Computed values

Calculations on AuBaSbSe₃ (010) (P2₁/m) (t_film = 4.1 Å) with DFT (PBEsol) yield an E_vac − E_CBM of 4.52 eV.
With vdW-DF-cx, we obtain for a (110) slab of NaAlF₄ (sodium tetrafluoroaluminate) (Cmcm) (t_film = 7.1 Å) an E_vac − E_CBM of 1.62 eV.